Calculated properties

At the RPBE + harmonic transition-state theory on rescaled rev-vdW-DF2 geometries and vibrations level, inward diffusion of H at the Si-terminated tetragonal MoSi2(112) surface (the most weakly bound atom of an adsorbed layer of 9.7 H atoms/nm² (8 per cell), with the others left on the surface, from its most stable site on the surface to that up to 2.15 Å deep, no tunneling) (remark: not checked against measurements) shows a log10 of the rate constant in s⁻¹ (200 °C) of -2.7, a log10 of the rate constant in s⁻¹ (300 °C) of 0.1 and a log10 of the rate constant in s⁻¹ (400 °C) of 2.0.
At the transition-state theory on r2SCAN+rVV10 level, the reaction Si-O + HF → Si-F + H-O of one molecule with one Si-O bond in organosilicate glass (SiCOH) with one methyl group to each Si (modelled as Si22C22O33H66) (at one 1.63 Å bond picked for a low transition state, with the attacked Si bonded to 3 O and 1 C, and the leaving O to 2 Si at an angle of 132° to the bond) (remark: not checked against measurements; the glass is a bond-switching model; may be several orders of magnitude too high; the highest of 2 saddles; a higher saddle may lie on the way; no tunnelling or back reaction) shows a log10 of the rate constant in s⁻¹ (once the molecule is beside the bond, 25 °C) of -6.1 and a log10 of the rate per bond in s⁻¹ (in equilibrium with the gas at 1 bar, 25 °C) of -6.1.
According to RPBE + harmonic transition-state theory on rescaled rev-vdW-DF2 geometries and vibrations, N out-diffusion at the Al/Sc-terminated Al₃Sc(111) surface (from the preferred subsurface site in the top 2.15 Å to the preferred adsorption site, at 1.1 N atoms per nm²) (remark: not checked against measurements) has a log10 of the rate constant in s⁻¹ (200 °C) of 9.0, a log10 of the rate constant in s⁻¹ (300 °C) of 9.6 and a log10 of the rate constant in s⁻¹ (400 °C) of 10.1.
According to rev-vdW-DF2 + harmonic transition-state theory, H out-diffusion at Si-terminated IrSi(011) (axes b < a < c, 1.3 H atoms/nm², from its most stable site up to 2.15 Å deep to that on the surface, no tunneling) (remark: not checked against measurements) has a log10 of the rate constant in s⁻¹ (200 °C) of 9.3, a log10 of the rate constant in s⁻¹ (300 °C) of 9.9 and a log10 of the rate constant in s⁻¹ (400 °C) of 10.4.
According to transition-state theory on ωB97M(2)//PBE0-D3(BJ) with Lindemann falloff, the gas-phase reaction SiCl3N(CH3)2 → CH3NCH2 + SiHCl3 (remark: the same calculation in ωB97M-V missed its lab check on main-group rates) has a log10 of the rate constant in s⁻¹ (300 °C, in 100 Pa of N2) of -16.6.
At the rev-vdW-DF2 + harmonic transition-state theory level, C diffusion into the Pd(100) surface (carbon coverage 1.6 nm⁻², from the most favorable site on the surface to the most favorable one at most 2.15 Å beneath it) shows a log10 of the rate constant in s⁻¹ (200 °C) of -1.9, a log10 of the rate constant in s⁻¹ (300 °C) of 0.7 and a log10 of the rate constant in s⁻¹ (400 °C) of 2.5.
At the r2SCAN+rVV10 + harmonic transition-state theory on rescaled rev-vdW-DF2 geometries and vibrations level, penetration of atomic carbon into the silicon-terminated (111) surface of C54-phase TiSi₂ (axes a < b < c, 1.5 C atoms/nm², from its most stable site on the surface to that up to 2.15 Å deep) (remark: not checked against measurements; the clean surface is partly reconstructed; a host atom moved far off its site) shows a log10 of the rate constant in s⁻¹ (200 °C) of -3.3, a log10 of the rate constant in s⁻¹ (300 °C) of -0.4 and a log10 of the rate constant in s⁻¹ (400 °C) of 1.6.
According to r2SCAN+rVV10 + harmonic transition-state theory on rescaled rev-vdW-DF2 geometries and vibrations, H out-diffusion at the Cu(111) surface (the most weakly bound atom of an adsorbed layer of 15.8 H atoms/nm² (8 per cell), with the others left on the surface, from its most stable site up to 2.15 Å deep to that on the surface, no tunneling) (remark: not checked against measurements; metastable, as a structure with another adatom moved lies lower) has a log10 of the rate constant in s⁻¹ (200 °C) of 11.0, a log10 of the rate constant in s⁻¹ (300 °C) of 11.3 and a log10 of the rate constant in s⁻¹ (400 °C) of 11.5.
According to transition-state theory on ωB97M(2)//PBE0-D3(BJ) with Lindemann falloff, the gas-phase reaction Al(CH3CH(CH2)CH3)2(acac) → Al(CH3C(O)CHC(CH2)O)(CH3CH(CH2)CH3) + CH3CH(CH3)CH3 (acac: acetylacetonate) (remark: the same calculation in ωB97M-V missed its lab check on main-group rates) has a log10 of the rate constant in s⁻¹ (300 °C, in 100 Pa of N2) of -8.4.
At the BEEF-vdW + harmonic transition-state theory on rescaled rev-vdW-DF2 geometries and vibrations level, H out-diffusion at the Ir(100) surface (H_sub → H_ads without quantum tunneling, 1.7 atoms nm⁻², minimum-energy sites, subsurface site taken within the first 2.15 Å) (remark: the real surface reconstructs, unlike this one) shows a log10 of the rate constant in s⁻¹ (200 °C) of 9.7, a log10 of the rate constant in s⁻¹ (300 °C) of 10.2 and a log10 of the rate constant in s⁻¹ (400 °C) of 10.6.
According to r2SCAN+rVV10 + harmonic transition-state theory on rescaled rev-vdW-DF2 geometries and vibrations, near-surface diffusion of B deeper into Co/Si-terminated CoSi(100) (boron coverage 1.3 nm⁻², from the most favorable site on the surface to the most favorable one at most 2.15 Å beneath it) (remark: not checked against measurements; the slab may have a lower magnetic state; run without spin, though it may be magnetic) has a log10 of the rate constant in s⁻¹ (200 °C) of 4.5, a log10 of the rate constant in s⁻¹ (300 °C) of 6.0 and a log10 of the rate constant in s⁻¹ (400 °C) of 7.0.
At the transition-state theory on PBE0-D3(BJ) with Lindemann falloff level, the gas-phase reaction Pt(CH3)3Cp → Pt(CH3)2 + cyclo[CH(CH3)CHCHCHCH] (remark: the same calculation in ωB97M-V missed its lab check on main-group rates) shows a log10 of the rate constant in s⁻¹ (300 °C, in 100 Pa of N2) of -5.4.
According to transition-state theory on r2SCAN+rVV10, the reaction B-N + H2O → B-OH + H-N of one molecule with one B-N bond in amorphous SiBCN with 8% H (modelled as Si28B24N54C8H10) (at one 1.44 Å bond picked for a low product, with the attacked B bonded to 2 N and 1 C, and the leaving N to 1 H and 2 B at angles of 104° and 114° to the bond) (remark: not checked against measurements; the glass is a bond-switching model; this glass's gap and easiest reactions may be those of defects; no tunnelling or back reaction) has a log10 of the rate constant in s⁻¹ (once the molecule is beside the bond, 400 °C) of 3.0, a log10 of the rate per bond in s⁻¹ (in equilibrium with the gas at 1 bar, 400 °C) of -3.9, a log10 of the rate constant in s⁻¹ (once the molecule is beside the bond, 900 °C) of 7.1 and a log10 of the rate per bond in s⁻¹ (in equilibrium with the gas at 1 bar, 900 °C) of -0.1.
According to RPBE + harmonic transition-state theory on rescaled rev-vdW-DF2 geometries and vibrations, outward diffusion of S at the Rh(111) surface (1.8 S atoms/nm², from its most stable site up to 2.15 Å deep to that on the surface) (remark: not checked against measurements; a host atom moved far off its site; the saddle leads to a state with a displaced host atom) has a log10 of the rate constant in s⁻¹ (200 °C) of 11.4, a log10 of the rate constant in s⁻¹ (300 °C) of 11.7 and a log10 of the rate constant in s⁻¹ (400 °C) of 11.8.
According to transition-state theory on r2SCAN+rVV10, the reaction Mg-O + H2O → Mg-OH + H-O of one molecule with one Mg-O bond in CaMgSi₂O₆ (amorphous) (at one 1.97 Å bond picked as typical, with the attacked Mg bonded to 6 O, and the leaving O to 1 Si, 1 Mg and 1 Ca at angles of 101° and 129° to the bond) (remark: not checked against measurements; a learned potential made the glass; other bonds change too; may be several orders of magnitude too high; the search is unsure in glasses with a metal; includes the molecule's move from another atom, where it may react more easily; the attacked bond doesn't fully break; no tunnelling or back reaction) has a log10 of the rate constant in s⁻¹ (once the molecule is beside the bond, 25 °C) of -9.0.
At the transition-state theory on r2SCAN+rVV10 level, the reaction Si-O + CH3OH → Si-OCH3 + H-O of one molecule with one Si-O bond in SiO₂ (amorphous) (for one representative 1.61 Å Si–O bond, attacked Si coordinated by 4 O, leaving O by 2 Si, Si–O–Si angle 158°) (remark: not checked against measurements; a learned potential made the glass; may be several orders of magnitude too high; rough, as the saddle's unstable mode wasn't resolved; no tunnelling or back reaction) shows a log10 of the rate constant in s⁻¹ (once the molecule is beside the bond, 25 °C) of -14.8 and a log10 of the rate per bond in s⁻¹ (in equilibrium with the gas at 1 bar, 25 °C) of -19.4.